Computed values

We ran LDA on O2S2Sb4SeTe (Cm) (remark: doubtful: it includes the strain energy of another functional's geometry) and found that its energy of mixing from Sb2OSSe and Sb2OSTe in the C2/m structure is 3.162 meV/atom.